Simulation summary

BiBa3O in R-3m, antimony-on-bismuth substitution, substitution level 1/7 / r2SCAN+D4 / electronic DOS in a window of about ±0.4 eV centered on the Fermi energy 0.510 states/eV per atom
SnPt3Se8 in P-3m1, neutral Pt vacancy (site 2 of 2), 36-atom cell / SCAN+rVV10 / electronic DOS in a window of about ±0.4 eV centered on the Fermi energy 0.305 states/eV per atom
ZnAgPd2 in Fm-3m, neutral palladium antisite on the silver site, 32-site supercell / DFT (PBEsol) / electronic DOS in a window of about ±0.4 eV centered on the Fermi energy 0.252 states/eV per atom
Ni7Ca3SiGe in R3m / hybrid DFT (HSE06) / electronic DOS in a window of about ±0.4 eV centered on the Fermi energy 0.362 states/eV per atom / mixing energy relative to Ca3Ni7Si2 and Ca3Ni7Ge2 in the R-3m structure 3.221 meV per atom
Ni2Pt7Co2Fe3 in P4/mmm / MVS / electronic DOS in a window of about ±0.4 eV centered on the Fermi energy 0.853 states/eV per atom / spin polarization near EF -66.36 % / maximum spin magnetic moment on a single atom 3.203 Bohr magnetons
Ni4CoHf in F-43m / HISS / electronic DOS in a window of about ±0.4 eV centered on the Fermi energy 0.345 states/eV per atom / spin polarization near EF -19.25 % / maximum spin magnetic moment on a single atom 1.890 Bohr magnetons
SnMoW in I4/mmm, niobium-on-molybdenum substitution, substitution level 1/10 / r2SCAN+SOC / electronic DOS in a window of about ±0.4 eV centered on the Fermi energy 0.369 states/eV per atom
Si3C4 in Imm2, nitrogen-on-carbon substitution (site 6 of 8), 6.25% N substitution / GFN1-xTB (tight binding) / electronic DOS in a window of about ±0.4 eV centered on the Fermi energy 0.034 states/eV per atom
InB4N4P in R3m, arsenic-on-phosphorus substitution, 25% As substitution / DFT (LDA) / electronic DOS in a window of about ±0.4 eV centered on the Fermi energy 0.145 states/eV per atom
Rh3W in P6_3/mmc, rhenium-on-tungsten substitution, 25% Re substitution / vdW-DF-cx / electronic DOS in a window of about ±0.4 eV centered on the Fermi energy 0.784 states/eV per atom
Ag5Pt5Sr2 in Pmmm / hybrid DFT (HSE06) / electronic DOS in a window of about ±0.4 eV centered on the Fermi energy 0.273 states/eV per atom
MoTa2ZrS8 in Pmm2 / r2SCAN+rVV10 / electronic DOS in a window of about ±0.4 eV centered on the Fermi energy 0.355 states/eV per atom / spin polarization near EF 17.36 % / maximum spin magnetic moment on a single atom 0.336 Bohr magnetons